When TiZr2N3 (space group P-3m1) is calculated with optB88-vdW, the density of states within about 0.2 eV of the Fermi level is 0.361 states/eV per atom.
When ReWO6 (space group P4/mmm, No. 123) is calculated with r2SCAN, the density of states within about 0.2 eV of the Fermi level is 0.165 states/eV per atom.
When Pt2Mn3W3 (space group P-6m2, No. 187) (biaxial ε∥ = -1.5%, (11-20) plane) is calculated with LAK, the density of states within about 0.2 eV of the Fermi level is 0.781 states/eV per atom.
We ran r2SCAN on defect chalcopyrite In2HgTe4 and found that its lattice constant a is 6.357 Å, its lattice constant c is 12.57 Å, its density is 6.150 g/cm³ and its mean distance to the nearest neighbour is 2.825 Å. Measurements on it find a = 6.186, c = 12.37 Å (defect chalcopyrite (uncertain), 298 K) and a density of 6.3 g/cm³ (defect chalcopyrite, structure assignment marked uncertain).
When TiMo2S6 (space group C2/m, No. 12) is calculated with rev-vdW-DF2, the volume is 18.1 Å³/atom.
When Al3InO6 (space group R-3, No. 148) is calculated with PBEsol+D3(BJ), the mean electron mass is 0.37 m_e.
We ran SevenNet-0 (machine-learned potential) on Ga2O2Se (space group I4/mmm, No. 139) and found that its energy of formation is -1.11 eV/atom.
We ran PBEsol on Ga7P4As3 (space group R3, No. 146) (biaxial ε∥ = -0.5%, (0001) plane) and found that its lattice constant a is 10.29 Å, its lattice constant c is 9.600 Å, its density is 4.730 g/cm³, its mean distance to the nearest neighbour is 2.368 Å, its shortest distance from P to its first shell of neighbours is 2.350 Å and its longest distance from P to its first shell of neighbours is 2.366 Å.
We ran WC on CoNiMn2 (space group Pmm2, No. 25) and found that its calculated band gap is 0.00 eV.
We ran PBE on Zn4MgHf (space group Pmma, No. 51) (biaxial ε∥ = +0.75%, (001) plane) and found that its volume is 16.7 Å³/atom.
When GaZnMg (space group I-4m2, No. 119) is calculated with PET-MAD-S 1.6 (machine-learned potential), the energy of formation is 0.17 eV/atom.
We ran PBEsol on Ni5Pt4Fe2Mn (space group P4mm, No. 99) (-3% [001] uniaxial strain) and found that its lattice constant a is 3.797 Å, its lattice constant c is 10.29 Å, its density is 13.89 g/cm³, its mean distance to the nearest neighbour is 2.518 Å, its shortest distance from Pt to its first shell of neighbours is 2.598 Å and its longest distance from Pt to its first shell of neighbours is 2.685 Å.